Calculated properties

Task: estimate the transition-state theory on optB88-vdW//r²SCAN+rVV10 result for the reaction [C6H5O]* + Ru(tmm)(CO)3 → [C6H5O]Ru(tmm)(CO)2* + CO (Ru(tmm)(CO)3 = tricarbonyl(trimethylenemethane)ruthenium) at a full inhibitor layer of phenol (bound by phenol → C6H5O* + ½ H2; 2.5 per nm²) on bare Ru(0001) (1.57 nm² cell, gas at 10 Pa) (remark: not checked against measurements; with estimated vibrations).
Answer: log10 of the net rate per site in s⁻¹ at 150 °C, for this reaction in the absence of competing ones -13.4, log10 of the net rate per site in s⁻¹ at 250 °C, for this reaction in the absence of competing ones -11.1 and log10 of the net rate per site in s⁻¹ at 350 °C, for this reaction in the absence of competing ones -9.5

Q: What does transition-state theory on rev-vdW-DF2//r²SCAN+rVV10 give for the reaction Hf(MeCp)2Me(OMe) → C14H19HfO* + H* (by C-H scission; Hf(MeCp)2Me(OMe) = methoxo(methyl)bis(methylcyclopentadienyl)hafnium) at a full inhibitor layer of butanethiol (bound by BuSH → C4H9S* + ½ H2; 6.1 per nm²), less one molecule per cell, on clean W(110) surface (lateral cell area 1.48 nm², under 10 Pa of gas) (remark: not checked against measurements; an unconfirmed saddle; assumes that the H is carried off; the reference layer relaxed to a lower form; with estimated vibrations)?
A: The log10 of the net rate per site in s⁻¹ at 150 °C, for this reaction in the absence of competing ones is -22.4, the log10 of the net rate per site in s⁻¹ at 250 °C, for this reaction in the absence of competing ones is -18.9 and the log10 of the net rate per site in s⁻¹ at 350 °C, for this reaction in the absence of competing ones is -16.6.

Q: What does transition-state theory on rev-vdW-DF2//r²SCAN+rVV10 give for the reaction Ru(cymene)(chd) → C16H21Ru* + H* (by C-H scission, and then H2O leaves to the gas, taking the surface's OH with it; Ru(cymene)(chd) = (1,3-cyclohexadiene)(p-cymene)ruthenium) on Cu₂O(100) model of the Cu native oxide, with 5.6 bridging OH sites per nm² (lateral cell area 1.43 nm², under 10 Pa of gas) (remark: this method missed its lab check on sticking probabilities; a lower path may exist; an upper limit; crowded by its periodic images)?
A: The log10 of the net rate per site in s⁻¹ at 150 °C, for this reaction in the absence of competing ones is -7.2, the log10 of the net rate per site in s⁻¹ at 250 °C, for this reaction in the absence of competing ones is -6.2, the log10 of the net rate per site in s⁻¹ at 350 °C, for this reaction in the absence of competing ones is -5.5 and the log10 of the net rate per site in s⁻¹ at 450 °C, for this reaction in the absence of competing ones is -4.9.

Task: estimate the transition-state theory on HSE06-D3(BJ)//r²SCAN+rVV10 result for the reaction O-H* + Ru(tmm)(CO)3 → O-Ru(CO)3(tmm·H)* (Ru(tmm)(CO)3 = tricarbonyl(trimethylenemethane)ruthenium) at a full inhibitor layer of aniline (bound by aniline + OH* → C6H6N* + H2O; 4.3 per nm²), less one molecule per cell, on amorphous InGaZnO₄ with 6.9 OH per 100 Å² of surface (lateral cell area 1.16 nm², under 10 Pa of gas) (remark: not checked against measurements; one patch of a glass that a learned potential made; other bonds change too; the product can fall back, so it assumes a further step that takes 1 s; the slab has a lower form; with estimated vibrations).
Answer: log10 of the net rate per site in s⁻¹ at 150 °C, for this reaction in the absence of competing ones -20.5, log10 of the net rate per site in s⁻¹ at 250 °C, for this reaction in the absence of competing ones -18.1 and log10 of the net rate per site in s⁻¹ at 350 °C, for this reaction in the absence of competing ones -17.4

Task: estimate the transition-state theory on ωB97M-V//r²SCAN+rVV10 result for the reaction O-H* + Ir(acac)3 → O-Ir(acac)2* + Hacac (Ir(acac)3 = tris(acetylacetonato)iridium) at a full inhibitor layer of (dimethylamino)trimethylsilane (bound by SiMe3(NMe2) + H* → SiC3H9* + C2H7N; 2.8 per nm²), less one molecule per cell, on amorphous SiO₂ with 4.1 OH per 100 Å² of surface (lateral cell area 1.45 nm², under 10 Pa of gas) (remark: not checked against measurements; from a constrained structure, not a true saddle; one patch of a glass that a learned potential made; the slab has a lower form; the top may be a constrained point on the way into the layer; with estimated vibrations).
Answer: log10 of the net rate per site in s⁻¹ at 150 °C, for this reaction in the absence of competing ones -12.7, log10 of the net rate per site in s⁻¹ at 250 °C, for this reaction in the absence of competing ones -10.0 and log10 of the net rate per site in s⁻¹ at 350 °C, for this reaction in the absence of competing ones -8.2

Q: What does transition-state theory on r²SCAN+rVV10 give for the reaction MoO2Cl2 → MoO2Cl* + Cl* (with one of the surface's O pulled off it and onto the Mo in the product's settled form) on HfO₂ (amorphous, 6.7 surface F per nm²) (lateral cell area 1.19 nm², under 10 Pa of gas) (remark: this method missed its lab check on sticking probabilities; includes a rearrangement of the surface; one patch of a glass that a learned potential made; the product can fall back, so it assumes a further step that takes 1 s; the slab has a lower form)?
A: The log10 of the net rate per site in s⁻¹ at 150 °C, for this reaction in the absence of competing ones is 4.2, the log10 of the net rate per site in s⁻¹ at 250 °C, for this reaction in the absence of competing ones is 4.0, the log10 of the net rate per site in s⁻¹ at 350 °C, for this reaction in the absence of competing ones is 1.7 and the log10 of the net rate per site in s⁻¹ at 450 °C, for this reaction in the absence of competing ones is -0.3.

Task: estimate the transition-state theory on optB88-vdW//r²SCAN+rVV10 result for the reaction Ru(chd)(CO)2* + H2 → Ru(chd)(CO)2(H2) (which leaves the surface) on amorphous Al₂O₃ (7.2 OH·nm⁻²) following chemisorption of Ru(chd)(CO)₃ as Ru(chd)(CO)₂* + CO (lateral cell area 1.11 nm², under 10 Pa of gas) (remark: not checked against measurements; one patch of a glass that a learned potential made; the saddle may be that of another motion; the slab has a lower form).
Answer: log10 of the net rate per site in s⁻¹ at 150 °C, for this reaction in the absence of competing ones -4.1, log10 of the net rate per site in s⁻¹ at 250 °C, for this reaction in the absence of competing ones -2.0, log10 of the net rate per site in s⁻¹ at 350 °C, for this reaction in the absence of competing ones -0.9 and log10 of the net rate per site in s⁻¹ at 450 °C, for this reaction in the absence of competing ones -0.1

Q: What does transition-state theory on r²SCAN+rVV10 give for the reaction [C6H5O]* + HfCl4 → Cl* + [C6H5O]HfCl3 at a full inhibitor layer of phenol (bound by phenol → C6H5O* + H*; 1.7 per nm²), less one molecule per cell, on amorphous Si3N4 with 4.3 NH2 and 4.3 NH per nm² (1.16 nm² cell, gas at 10 Pa) (remark: not checked against measurements; an unconfirmed saddle; its edge-sharing tetrahedra may be unusually reactive; one patch of a glass that a learned potential made; the slab has a lower form; with estimated vibrations)?
A: The log10 of the net rate per site in s⁻¹ at 150 °C, for this reaction in the absence of competing ones is -14.2, the log10 of the net rate per site in s⁻¹ at 250 °C, for this reaction in the absence of competing ones is -9.0 and the log10 of the net rate per site in s⁻¹ at 350 °C, for this reaction in the absence of competing ones is -5.5.

Task: estimate the transition-state theory on r²SCAN+rVV10 result for the reaction Ru(tmm)(CO)3 → Ru(tmm)(CO)2* + CO* (Ru(tmm)(CO)3 = tricarbonyl(trimethylenemethane)ruthenium) at a full inhibitor layer of methanesulfonic acid (bound by MeSO3H → CH3SO3* + ½ H2; 5.4 per nm²), less one molecule per cell, on clean Cu(111) surface (lateral cell area 1.48 nm², under 10 Pa of gas) (remark: not checked against measurements; from a constrained structure, not a true saddle; the inhibitors move aside, over an unknown barrier; the product can fall back, so it assumes a further step that takes 1 s; the reference layer relaxed to a lower form; with estimated vibrations).
Answer: log10 of the net rate per site in s⁻¹ at 150 °C, for this reaction in the absence of competing ones -17.2

Q: What does transition-state theory on rev-vdW-DF2//r²SCAN+rVV10 give for the reaction MoO2Cl2 → MoO2Cl* + Cl* at a full inhibitor layer of (dimethylamino)trimethylsilane (bound by SiMe3(NMe2) → SiC5H14N* + H*; 2.7 per nm²), less one molecule per cell, on clean CoSi₂(111) surface with Si-Co-Si trilayer termination (lateral cell area 1.10 nm², under 10 Pa of gas) (remark: not checked against measurements; from a constrained structure, not a true saddle; the product can fall back, so it assumes a further step that takes 1 s; with estimated vibrations)?
A: The log10 of the net rate per site in s⁻¹ at 250 °C, for this reaction in the absence of competing ones is 3.8, the log10 of the net rate per site in s⁻¹ at 400 °C, for this reaction in the absence of competing ones is 3.2 and the log10 of the net rate per site in s⁻¹ at 550 °C, for this reaction in the absence of competing ones is 1.0.

Q: What does transition-state theory on optB88-vdW//r²SCAN+rVV10 give for the reaction Mo(C6H6)* + H2 → Mo(H2)* + C6H6 (with the co-reactant's H-H bond parted) on AlN(0001), with NH2 on three in four of the top Al atoms and NH3 on the rest, carrying the product of Mo(C6H6)2 → Mo(C6H6)* + C6H6 (lateral cell area 1.00 nm², under 10 Pa of gas) (remark: not checked against measurements; a lower path may exist; from a constrained structure, not a true saddle; its electronic state is in doubt; the polar slab has an unscreened field; the precursor's own reaction is doubtful; with estimated vibrations)?
A: The log10 of the net rate per site in s⁻¹ at 150 °C, for this reaction in the absence of competing ones is -15.0, the log10 of the net rate per site in s⁻¹ at 250 °C, for this reaction in the absence of competing ones is -11.0, the log10 of the net rate per site in s⁻¹ at 350 °C, for this reaction in the absence of competing ones is -8.5 and the log10 of the net rate per site in s⁻¹ at 450 °C, for this reaction in the absence of competing ones is -6.7.

Task: estimate the transition-state theory on rev-vdW-DF2//r²SCAN+rVV10 result for the reaction [C5H8N]* + Ru(tmm)(CO)3 → [C5H8N]Ru(tmm)(CO)2* + CO (Ru(tmm)(CO)3 = tricarbonyl(trimethylenemethane)ruthenium) at a full inhibitor layer of pentanenitrile (bound by BuCN → C5H8N* + ½ H2; 2.8 per nm²) on bare TiN(100) surface (lateral cell area 1.78 nm², under 10 Pa of gas) (remark: not checked against measurements; its electronic state is in doubt; with estimated vibrations).
Answer: log10 of the net rate per site in s⁻¹ at 150 °C, for this reaction in the absence of competing ones -16.3, log10 of the net rate per site in s⁻¹ at 250 °C, for this reaction in the absence of competing ones -13.7 and log10 of the net rate per site in s⁻¹ at 350 °C, for this reaction in the absence of competing ones -11.8

Task: estimate the transition-state theory on optB88-vdW//r²SCAN+rVV10 result for the reaction Mo(cht)(CO)3 → MoC10H8O3* (in which its C bonds to the surface's N; Mo(cht)(CO)3 = tricarbonyl(cycloheptatriene)molybdenum) on bare TaN(100) (cubic, distorted) (lateral cell area 1.54 nm², under 10 Pa of gas) (remark: r2SCAN+rVV10 missed its lab check on sticking probabilities; a structure isn't fully relaxed; its electronic state is in doubt; the adsorbed molecule has a nearly broken bond; the ideal slab's distortion is peculiar to this cell; the product can fall back, so it assumes a further step that takes 1 s; with estimated vibrations).
Answer: log10 of the net rate per site in s⁻¹ at 150 °C, for this reaction in the absence of competing ones -6.7, log10 of the net rate per site in s⁻¹ at 250 °C, for this reaction in the absence of competing ones -2.9, log10 of the net rate per site in s⁻¹ at 350 °C, for this reaction in the absence of competing ones -1.7 and log10 of the net rate per site in s⁻¹ at 450 °C, for this reaction in the absence of competing ones -1.5

Task: estimate the transition-state theory on optB88-vdW//r²SCAN+rVV10 result for the reaction [C4H9O3P]H* + HfCl4 → [C4H9O3P]HfCl3* + HCl at a full inhibitor layer of butylphosphonic acid (bound by BuPO3H2 + OH* → PC4H10O3* + H2O; 1.4 per nm²), less one molecule per cell, on native oxide of tungsten, modeled as amorphous WO₃ with 4.1 OH per nm² (lateral cell area 1.46 nm², under 10 Pa of gas) (remark: not checked against measurements; one patch of a glass that a learned potential made; with estimated vibrations).
Answer: log10 of the net rate per site in s⁻¹ at 150 °C, for this reaction in the absence of competing ones 4.2, log10 of the net rate per site in s⁻¹ at 250 °C, for this reaction in the absence of competing ones 4.1 and log10 of the net rate per site in s⁻¹ at 350 °C, for this reaction in the absence of competing ones 4.1

Q: What does transition-state theory on rev-vdW-DF2//r²SCAN+rVV10 give for the reaction O-H* + Ru(EtCp)(NC4H4) → O-Ru(NC4H4)* + EtCpH (Ru(EtCp)(NC4H4) = (ethylcyclopentadienyl)(pyrrolyl)ruthenium) on amorphous MoO3 with 4.1 OH per nm² (a model of molybdenum's native oxide) (1.46 nm² cell, gas at 10 Pa) (remark: this method missed its lab check on sticking probabilities; one patch of a glass that a learned potential made)?
A: The log10 of the net rate per site in s⁻¹ at 150 °C, for this reaction in the absence of competing ones is -6.5, the log10 of the net rate per site in s⁻¹ at 250 °C, for this reaction in the absence of competing ones is -4.4, the log10 of the net rate per site in s⁻¹ at 350 °C, for this reaction in the absence of competing ones is -3.8 and the log10 of the net rate per site in s⁻¹ at 450 °C, for this reaction in the absence of competing ones is -3.5.

Task: estimate the transition-state theory on HSE06-D3(BJ)//r²SCAN+rVV10 result for the reaction N-H* + MoCl5 → N-MoCl4* + HCl on amorphous Si₂N₂O substrate exposing 1.7 NH₂, 3.4 OH and 3.4 NH sites per square nanometer (lateral cell area 1.18 nm², under 10 Pa of gas) (remark: r2SCAN+rVV10 missed its lab check on sticking probabilities; includes a surface proton's move; its edge-sharing tetrahedra may be unusually reactive; one patch of a glass that a learned potential made; the adsorbed by-product has given its proton to another atom; the slab has a lower form; with estimated vibrations).
Answer: log10 of the net rate per site in s⁻¹ at 150 °C, for this reaction in the absence of competing ones 1.9, log10 of the net rate per site in s⁻¹ at 250 °C, for this reaction in the absence of competing ones 3.7, log10 of the net rate per site in s⁻¹ at 350 °C, for this reaction in the absence of competing ones 3.6 and log10 of the net rate per site in s⁻¹ at 450 °C, for this reaction in the absence of competing ones 2.9

Q: What does transition-state theory on optB88-vdW//r²SCAN+rVV10 give for the reaction Si-H* + Ge2H6 → Si-GeH2(GeH3)* + H2 on (110)-oriented silicon terminated with one hydrogen per topmost surface atom (lateral cell area 1.25 nm², under 10 Pa of gas) (remark: r2SCAN+rVV10 missed its lab check on sticking probabilities; a lower path may exist; with estimated vibrations)?
A: The log10 of the net rate per site in s⁻¹ at 150 °C, for this reaction in the absence of competing ones is -24.8, the log10 of the net rate per site in s⁻¹ at 250 °C, for this reaction in the absence of competing ones is -19.8, the log10 of the net rate per site in s⁻¹ at 350 °C, for this reaction in the absence of competing ones is -16.4 and the log10 of the net rate per site in s⁻¹ at 450 °C, for this reaction in the absence of competing ones is -13.9.

Q: What does transition-state theory on rev-vdW-DF2//r²SCAN+rVV10 give for the reaction MoO2Br* + H2 → (MoO2Br·H2)* (with its H-H bond parted) on hydroxylated monoclinic ZrO₂(1̄11), with 4.5 bridging OH per nm², carrying the product of O-H* + MoO₂Br₂ → O-MoO₂Br* + HBr (lateral cell area 1.33 nm², under 10 Pa of gas) (remark: not checked against measurements; a structure isn't fully relaxed; the product can fall back, so it assumes a further step that takes 1 s; with estimated vibrations)?
A: The log10 of the net rate per site in s⁻¹ at 150 °C, for this reaction in the absence of competing ones is -17.8, the log10 of the net rate per site in s⁻¹ at 250 °C, for this reaction in the absence of competing ones is -16.6, the log10 of the net rate per site in s⁻¹ at 350 °C, for this reaction in the absence of competing ones is -15.8 and the log10 of the net rate per site in s⁻¹ at 450 °C, for this reaction in the absence of competing ones is -15.3.

Q: What does transition-state theory on optB88-vdW//r²SCAN+rVV10 give for the reaction C5H4N* + H2O → pyridine + OH* at a full inhibitor layer of pyridine (bound by pyridine → C5H4N* + ½ H2; 4.2 per nm²) on bare Pt(111) (1.67 nm² cell, gas at 10 Pa) (remark: r2SCAN+rVV10 missed its lab check on layers' densities and losses; the loss may only thin the layer)?
A: The log10 of the net rate per site in s⁻¹ at 150 °C, for this reaction in the absence of competing ones is -15.2, the log10 of the net rate per site in s⁻¹ at 250 °C, for this reaction in the absence of competing ones is -12.1, the log10 of the net rate per site in s⁻¹ at 350 °C, for this reaction in the absence of competing ones is -10.0 and the log10 of the net rate per site in s⁻¹ at 450 °C, for this reaction in the absence of competing ones is -8.5.

Task: estimate the transition-state theory on rev-vdW-DF2//r²SCAN+rVV10 result for the reaction [C6H5N]H* + InCp → [C6H5N]In* + CpH (InCp = (cyclopentadienyl)indium) at a full inhibitor layer of aniline (bound by aniline → C6H6N* + ½ H2; 2.6 per nm²) on bare Mo(110) (1.54 nm² cell, gas at 10 Pa) (remark: not checked against measurements; an unconfirmed saddle; with estimated vibrations).
Answer: log10 of the net rate per site in s⁻¹ at 150 °C, for this reaction in the absence of competing ones -12.9, log10 of the net rate per site in s⁻¹ at 250 °C, for this reaction in the absence of competing ones -10.5 and log10 of the net rate per site in s⁻¹ at 350 °C, for this reaction in the absence of competing ones -8.8

Task: estimate the transition-state theory on rev-vdW-DF2//r²SCAN+rVV10 result for the reaction [C4H9S]* + HfCl4 → Cl* + [C4H9S]HfCl3 at a full inhibitor layer of butanethiol (bound by BuSH + OH* → C4H9S* + H2O; 5.8 per nm²), less one molecule per cell, on hydroxylated hexagonal La₂O₃(0001) slab with a surface OH concentration of 10.0 nm⁻² (lateral cell area 1.20 nm², under 10 Pa of gas) (remark: not checked against measurements; from a constrained structure, not a true saddle; other bonds change too; the slab has a lower form; the surface has many forms, and lower ones may exist; the true top may be higher; with estimated vibrations).
Answer: log10 of the net rate per site in s⁻¹ at 150 °C, for this reaction in the absence of competing ones -9.0, log10 of the net rate per site in s⁻¹ at 250 °C, for this reaction in the absence of competing ones -7.8 and log10 of the net rate per site in s⁻¹ at 350 °C, for this reaction in the absence of competing ones -6.9

Q: What does transition-state theory on rev-vdW-DF2//r²SCAN+rVV10 give for the reaction HfCpCl3 → Hf(C5H5)Cl2* + Cl* (HfCpCl3 = trichloro(cyclopentadienyl)hafnium) on model Ru native oxide: disordered RuO₂ overlayer on Ru(0001), 3.8 OH per nm² (lateral cell area 1.57 nm², under 10 Pa of gas) (remark: this method missed its lab check on sticking probabilities; a structure isn't fully relaxed; an unconfirmed saddle; includes a change of the surface's moments; its electronic state is in doubt; one patch of a glass that a learned potential made; the product can fall back, so it assumes a further step that takes 1 s; with estimated vibrations)?
A: The log10 of the net rate per site in s⁻¹ at 150 °C, for this reaction in the absence of competing ones is 2.5, the log10 of the net rate per site in s⁻¹ at 250 °C, for this reaction in the absence of competing ones is 1.2, the log10 of the net rate per site in s⁻¹ at 350 °C, for this reaction in the absence of competing ones is -1.4 and the log10 of the net rate per site in s⁻¹ at 450 °C, for this reaction in the absence of competing ones is -3.3.